DFT results

PET-OMat-S (machine-learned potential) gives CoRuAl [P3m1, #156] a bulk modulus B of 168 GPa.
r2SCAN predicts that Ge2TiSnO6 [Fm-3m, #225] has a ρ of 5.546 g/cm^3, an average nearest-neighbor distance of 2.106 Å, a cell parameter a of 7.875 Å and a mean distance d_avg of the 12 nearest atoms from the Ge site of 2.785 Å.
r2SCAN50 predicts that SrCaLa2CoTe2O12 [R3] has a magnetization M of 0.2 μB per atom.
PET-OMat-S (machine-learned potential) gives Cu4Ge2TeSSe4 [Cm] (-3% biaxial strain in the (010) plane) a volume of 22 Å³/atom.
PET-OMat-S (machine-learned potential) gives Ti3Cu2Al [P4/mmm, #123] a volume of 15 Å³/atom.
r2SCAN gives MgGa2Te4 [I422, #97] a volume of 30 Å³/atom.
HSE06 gives Pd2B [Pnnm] a mean density of states in a window of roughly ±0.2 eV centred on EF of 0.198 states/eV per atom.
PBEsol+SOC gives MgLa2VO6 [R-3] a magnetization M of 0.1 μB per atom.
HSE06 predicts that ZnHg4S5 [P3m1] has a calculated minimum direct energy gap of 0.667 eV.
r2SCAN gives Hf5ZrZn2O2 [Amm2] a mean density of states in a window of roughly ±0.2 eV centred on EF of 0.543 states/eV per atom.
LDA gives Hf3PdCoAgAl3 [P-6, #174] a mean density of states in a window of roughly ±0.2 eV centred on EF of 0.448 states/eV per atom.
r2SCAN gives WO3 [P4/nmm, #129] (remark: doubtful) a CBM effective mass of 0.27 mₑ. When WO3 (P21/c) is measured, the electron mass is 0.9 m_e (298 K, approximate value).
HSE06 predicts that orthorhombic Cu2ZnSiS4 (+3% uniaxial strain along [010]) has a calculated minimum direct energy gap of 2.750 eV. In the lab, unstrained Cu2ZnSiS4 (wurtz-stannite, Pmn21) shows a smallest direct gap of 3.32 eV (300 K).
PET-OMat-S (machine-learned potential) gives zavaritskite (BiOF) a lowest zone-centre optic mode frequency (negative when imaginary) of 67.32 1/cm.
TASK predicts that BSe [R-3m] (at 3 GPa) has a directionally averaged hole effective mass (harmonic mean) of 0.449 mₑ.
TPSS gives HgMoO4 [C2/c, #15] (remark: doubtful: it includes the strain energy of another functional's geometry) an E_form of -1.4 eV atom⁻¹.